clean Ru(0001) versus hydroxylated monoclinic ZrO2(-111) with bridging OH at 4.5 per nm², initial uptake of tricarbonyl(trimethylenemethane)ruthenium after the inhibitor acetic acid (100 Pa; a layer with a one-molecule gap in each cell wherever it stays), partial pressure of the precursor: 10 Pa
functional: transition-state theory on r2SCAN+rVV10 (no better than guessing on published processes)
remark: this method missed its lab check on sticking probabilities; first steps on ideal surfaces, not a film's selectivity; this approach missed its lab check on selectivity; uptake on Ru(0001) is rough; uptake on ZrO2 may be too low
log10 of the ratio of the uptake rate on Ru(0001) to that on ZrO2 at 150 °C: -5.2
log10 of the ratio of the uptake rate on Ru(0001) to that on ZrO2 at 250 °C: -4.5
log10 of the ratio of the uptake rate on Ru(0001) to that on ZrO2 at 350 °C: -4.0

rhombohedral YOF (space group R-3m), C on F's site
functional: HSE
remark: the host's gap may be too narrow
charge-state transition level (-2/-3) referenced to the VBM: 4.93 eV
charge-state transition level (-2/-3) under the CBM: 1.70 eV

exit-channel complex of the gas-phase B(CH3)3 + AlH3 → BH(CH3)2 + AlH2(CH3) ligand exchange, 2S+1 = 1
functional: ωB97X-D3(BJ)
S − ΣS(free reactants) at 298 K, 1 bar: -148.1 J/(mol K)
length of the extra boron-aluminum bond connecting the two reaction partners: 2.20 angstrom
B–Al Mayer BO (additional inter-reactant bond): 0.35
length of the extra boron-hydrogen bond connecting the two reaction partners: 1.32 angstrom
B–H Mayer BO (additional inter-reactant bond): 0.48
Hirshfeld charge of the first reactant fragment: -0.28 e

gaseous CFBr2, name: dibromofluoromethyl radical
functional: ωB97M-V//ωB97X-D3(BJ)
C 2p weight in the hole orbital created by vertical ionization: 43 %
Br 4p weight in the hole orbital created by vertical ionization: 36 %
F 2p weight in the hole orbital created by vertical ionization: 9 %
C 2s weight in the hole orbital created by vertical ionization: 8 %
fraction of the vertically ionized orbital outside the occupied free-atom shells: 4 %
root-mean-square (RMS) radius of the orbital from which the electron is removed in vertical ionization: 1.7 angstrom

Si0.5Ge0.5(100)(2×1) with one F per dimer atom, etch step H(g) → H (on its neighbour Si), with the surface's Ge-Si parted (the first reaction of H• near the Ge-Si back bond of (*Si)2GeF2; once the site has reacted with 1 F2), at a site where one Si atom starts bonded to Si at 2.35, Ge at 2.39, Ge at 2.39, Ge at 2.40 Å, 1.22 nm² cell
functional: rev-vdW-DF2//r2SCAN+rVV10
remark: not checked against measurements; one random arrangement of the alloy
E(product) − E(separated reactants): -1.22 eV

yttrium substituted on the zirconium site at the 180° domain wall on (010) in ferroelectric Pca2_1 ZrO2, unflipped tetragonal distortion, zero polar-layer shift across the wall, q = -1, defect at x = 0, y = 0, z = 0 of the nonpolar parent cell, areal density 1/(54 Å²) on the wall, wall migration with oxygen remaining in the same tetrahedral hole
functional: LDA on r2SCAN+rVV10 geometries
remark: not checked against measurements
energy barrier for moving the defect-free domain wall over the same wall area: 0.174 eV

bis(hexafluoroacetylacetonato)palladium adsorbed on α-cristobalite SiO2(101) with 4.9 single silanols per nm², coverage 0.61 per nm², intact
functional: r2SCAN+rVV10
remark: this method missed its lab check
E_slab+ads − E_slab − E_ads,free: -1.27 eV

a-In–Ga–Zn–O with cation ratio In:Ga:Zn = 3:1:1, O atom (bonded to 4 In; 3.35 Å from the defect) at interstitial H (charge -1; as H on metal; nearest metals In at 1.9 Å, In at 2.0 Å, In at 2.7 Å, Zn at 2.9 Å and In at 3.2 Å)
functional: LAK on r2SCAN geometries
remark: such values missed their lab check; a learned potential made the glass; usually not the lowest form at this charge; includes a lasting rearrangement of the glass
¹⁷O quadrupole coupling C_Q (eQV_zz/h): 2.64 MHz

Si (silicon), H-C pair (H(i)–C(i)), spin state with total moment 0 μB for defect charge +1 and 1 μB for defect charge 0
functional: r²SCAN
mass-weighted displacement ΔQ between charge states +1 and 0: 1.91 amu^½ Å
largest single-atom relaxation between charge states +1 and 0: 0.33 angstrom

layered hexagonal phase of AlN containing magnesium at 25% and tantalum at 12.5% of the cation sites, constrained to stay flat, epitaxially strained to the (0001) plane of the wurtzite phase at 0% biaxial strain, single Al30Mg12Ta6N48 SQS
functional: r2SCAN+rVV10
remark: not checked against measurements
cell length a: 3.218 angstrom
c-axis lattice parameter: 4.464 angstrom

cubic BAs (space group F-43m), interstitial O, neutral
functional: GGA-PBEsol
remark: from a small supercell, whose images affect the defect strongly; rough, as an atom is too loosely held to be harmonic
k_stretch(O–B) for the nearest B: 28.0 eV/Å²
k_stretch(O–As) for the nearest As: 23.1 eV/Å²
O–As stretching force constant for the 2nd nearest As atom: 4.4 eV/Å²
bond-stretching force constant between oxygen and each of its 2nd to 3rd closest boron atoms: 2.4 eV/Å²

perovskite polymorph of LaErO3, Pnma, relaxed to zero stress, pseudocubic a ≤ b ≤ c, monodomain, T = 0 K, strain held fixed
functional: r2SCAN+rVV10 with PBEsol's Born charges and ε∞
remark: not checked against measurements
dielectric constant along c between fields of ±1 MV/cm: 42.9
Pc(Ec = 1 MV/cm) − Pc(0) for a field along c: 3.71 μC cm⁻²
stored energy density ∫E dP from 0 to 1 MV/cm along c: 1.85 J/cm³

Si–Ge bond oxidation in Si(GeH3)(OH)2-GeH3 (SiGe model cluster) by aqueous HO2⁻, 3 extra explicit H2O, [etchant] = 1 M, multistep oxidation pathway
functional: ωB97M-V/SMD//B3LYP-D4
remark: this method missed its lab check; ωB97M-V's barriers for Ge and SiGe are far above those from measured etch rates
electronic part (gas phase) of the Gibbs activation barrier at 25 °C: 41.9 kJ/mol
solvation contribution to the Gibbs free energy of activation (implicit solvent, 25 °C): -14.1 kJ/mol
contribution of the zero-point energy change to the free energy of activation at 25 °C: 0.4 kJ/mol
thermal enthalpy correction to ΔG‡ (excluding ZPE) at 25 °C: -2.6 kJ/mol
entropic barrier −TΔS‡ at 25 °C: 8.5 kJ/mol

one Ta atom on free-standing monolayer h-BN with a divacancy
functional: RPBE on r2SCAN+rVV10 geometries
remark: not checked against measurements; leaving the opening costs more
out-of-plane migration barrier through the layer from the landing site: 1.02 eV

pristine molybdenum (110) substrate, Ru atom (in C8H10O2Ru; bonded to 6 C, and to 3 Mo of the surface) of the adsorbed product of the step Ru(dmbd)(CO)3 → Ru(dmbd)(CO)2* + CO* (dmbd = 2,3-dimethylbutadiene), θ = 0.89 nm⁻²
functional: RPBE ΔSCF on r2SCAN+rVV10 geometries
remark: not checked against measurements; the product may have lower forms; less sure for a transition metal in a compound
core-level Ru 3d5/2 binding-energy shift (relative to Ru bonded to 7 C in gaseous Ru(dmbd)(CO)3, after adding the adsorbate-free surface's work function): -2.52 eV

a-InGaZnO4 (cooling rate 270 K/ps), Ga atom (bonded to 4 O at 1.80 to 1.91 Å) (the higher in coupling of 2 such), quenched structure 7, no defects
functional: r2SCAN with semicore states
remark: such values missed their lab check; a learned potential made the glass
⁷¹Ga quadrupole coupling constant (C_Q): 26.2 MHz

OH-terminated amorphous Al2O3 (7.2 OH nm⁻²), reaction OH* + Hacac → acac* + H2O (Hacac = acetylacetone (enol)), 1.11 nm² periodic slab, gas held at 10 Pa
functional: transition-state theory on HSE06-D3(BJ)//r2SCAN+rVV10
remark: r2SCAN+rVV10 missed its lab check on sticking probabilities; one patch of a glass that a learned potential made; other bonds change too; the slab has a lower form
base-10 logarithm of the per-site net rate in s⁻¹ at 150 °C, assuming no competing reactions: 4.1
base-10 logarithm of the per-site net rate in s⁻¹ at 250 °C, assuming no competing reactions: 4.1
base-10 logarithm of the per-site net rate in s⁻¹ at 350 °C, assuming no competing reactions: 3.5
base-10 logarithm of the per-site net rate in s⁻¹ at 450 °C, assuming no competing reactions: 2.9

vacuum-separated ZrO2 (112) slab containing 8 cation planes and constructed from the tetragonal structure (space group P42/nmc), -3% biaxially strained bare slab, indexed to a 3.6 × 3.6 × 5.2 Å cell
functional: r2SCAN on r2SCAN+rVV10 geometries
remark: not checked against measurements
relative energy of the identically strained bulk counterpart (unstrained monoclinic P21/c bulk taken as zero): 149.9 meV per cation

a-In–Ga–Zn–O with cation ratio In:Ga:Zn = 5:1:6, O atom (neighbours Ga at 1.84 Å (which has 4 O), Zn at 1.93 Å (4 O), In at 2.10 Å (3 O); 3.16 Å from the defect) at an O vacancy holding two H (charge +1; as one H on metal and a hydroxyl; the missing O was bonded to 2 In and 1 Ga; nearest metals Ga at 1.9 Å, In at 2.4 Å, In at 2.5 Å, Zn at 3.2 Å and Zn at 3.7 Å)
functional: LAK on r2SCAN geometries
remark: not checked against measurements; a learned potential made the glass; this form is never the stable one in HSE06
oxygen-17 isotropic hyperfine coupling (HFC): -77.0 MHz
principal ¹⁷O hyperfine coupling constant of smallest magnitude: -68.0 MHz
intermediate-magnitude principal value of the ¹⁷O hyperfine tensor: -68.0 MHz
¹⁷O HFC tensor principal value of greatest magnitude: -95.0 MHz

clean (0001) surface of ruthenium, reaction HfCp(NMe2)3 → C11H22HfN3* + H* (by C-H scission; HfCp(NMe2)3 = (cyclopentadienyl)tris(dimethylamido)hafnium) at a full inhibitor layer of pyridine (bound by pyridine → pyridine*; 2.5 per nm²), less one molecule per cell,, 1.57 nm² periodic slab, gas held at 10 Pa
functional: transition-state theory on optB88-vdW//r2SCAN+rVV10
remark: not checked against measurements; assumes that the H is carried off; with estimated vibrations
base-10 logarithm of the per-site net rate in s⁻¹ at 150 °C, assuming no competing reactions: 4.1
base-10 logarithm of the per-site net rate in s⁻¹ at 250 °C, assuming no competing reactions: 4.0
base-10 logarithm of the per-site net rate in s⁻¹ at 350 °C, assuming no competing reactions: 3.0

hexagonal SiC (silicon carbide) (space group P63mc), substitutional Se on the Si site at the (4,4) quadruple Shockley stacking fault on the (0001) plane, 4H polytype, Zhdanov symbol read towards the Si-terminated face, charge state q = 0
functional: HSE06 on r2SCAN geometries (VASP)
remark: not checked against measurements; a lower structure may be missing
ΔE_seg = E(site nearest fault plane) − E(bulk cubic site): 0.208 eV
minimum segregation energy over sites near the fault (with respect to the cubic site in the bulk, negative for attraction): -0.039 eV

CH3I(ads) → CH3(ads) + I(ads) on Si-terminated NiSi2(111)
functional: optB88-vdW//rev-vdW-DF2
remark: the same calculation in rev-vdW-DF2 missed its lab check
transition-state energy relative to the adsorbed reactant: 0.57 eV
energy of the activated complex relative to the reactant in the gas phase: 0.14 eV

tetragonal (P42/nmc) HfO2 with Mo on 12.5% of the cation sites and compensating vacancies on 6.25% of the cation sites, stress-free, one quasi-random Hf26Mo4O64 cell
functional: HSE
remark: not checked against measurements; the tetragonal cell is distorted, and is tetragonal only on average
shortest cell edge in the pseudocubic setting: 5.053 angstrom
middle pseudocubic lattice parameter: 5.076 angstrom
longest pseudocubic lattice parameter: 5.288 angstrom

clean NiSi(010) (Pnma setting, b the shortest axis), RuO4 adsorbed, surface cell area 1.13 nm²
functional: optB88-vdW//r2SCAN+rVV10
remark: not checked against measurements; the adsorbed molecule has a nearly broken bond; the slab has a lower form
E_ads of the molecule (negative = bound): -6.86 eV

cubic Al3Sc (scandium trialuminide) (space group Pm-3m), substitutional Ta on the Sc site at a superlattice intrinsic stacking fault on the (111) plane, one half-crystal displaced by 1/3[-1-12] relative to the other
functional: PBEsol on r2SCAN geometries
remark: not checked against measurements; the reference site may not be converged
segregation energy at the site closest to the fault plane (negative = bound): 0.035 eV
E_seg at the most stable site near the fault, negative for binding: -0.052 eV

interstitial O near the a-HfO2/a-InGaZn4O7 interface, a-HfO2 side, 1.9 Å from interface 1, nearest neighbors 2 Hf and 1 O (q = +2), 4 Hf (q = -2)
functional: HSE
remark: one site in one model; this method missed its lab check
+1/0 CTL referenced to the VBM of amorphous InGaZn4O7: 1.14 eV
separation between the amorphous InGaZn4O7 conduction-band edge and the +1/0 trap level, EC − Et: 1.33 eV
+1/0 CTL referenced to the VBM of amorphous HfO2: 0.90 eV
separation between the amorphous HfO2 conduction-band edge and the +1/0 trap level, EC − Et: 4.65 eV

cubic PdAl (space group P213), Al interstitial (Al(i))
functional: r²SCAN
remark: not checked against measurements; its lowest form is Al on Pd's site plus Pd interstitial
E_f,eff (300 °C, stoichiometric composition): 3.74 eV

β-Si3N4(0001) with 6.0 OH/nm² and 6.0 NH/nm², reaction O-[C3H9Si]* + Ru(EtCp)2 → O-Ru(EtCp)* + [C3H9Si]EtCp (Ru(EtCp)2 = bis(ethylcyclopentadienyl)ruthenium) at a full inhibitor layer of (dimethylamino)trimethylsilane (bound by SiMe3(NMe2) + H* → SiC3H9* + C2H7N; 2.0 per nm²), less one molecule per cell,, 1.50 nm² periodic slab, gas held at 10 Pa
functional: transition-state theory on HSE06-D3(BJ)//r2SCAN+rVV10
remark: not checked against measurements; from a constrained structure, not a true saddle; the slab has a lower form; with estimated vibrations
log10 of the rate constant from the adsorbed state in s⁻¹ at 250 °C: -44.3

CNH2 adsorbed on N-terminated ε-TaN(10-11)
functional: rev-vdW-DF2
remark: this method missed its lab check
E_f [CH4(g)/NH3(g)/H2(g) reference]: 0.44 eV

reaction Rh(hfac)(CO)2* → Rh(CF3C(O)CC(CF3)O)(CO)2* + H* on Rh(211), hfac: hexafluoroacetylacetonate
functional: rev-vdW-DF2
remark: this method puts whole depositions too far uphill
ΔE_rxn (species adsorbed separately): -0.15 eV

F on O's site in a stack of monoclinic HfO2(010) between TiN(001) electrodes with 7.5 more O per nm², 7.4 Å from the electrode's outer plane at interface 1, in the monoclinic HfO2, at a site bonded to 3 Hf, 9.4×10¹³ per cm²
functional: HSE
remark: one site in one model; not checked against measurements
formation energy with EF at the electrode Fermi level, relative to F2 and O2 molecules: -0.24 eV

rhombohedral CaSi2 (calcium disilicide) (space group R-3m), Ca interstitial (Ca(i))
functional: RPBE + transition-state theory with r2SCAN vibrations
remark: the same calculation in r2SCAN missed its lab check on diffusion in compounds
base-10 logarithm of the point-defect diffusivity (cm²/s) at 300 °C for migration within the basal plane: -5.1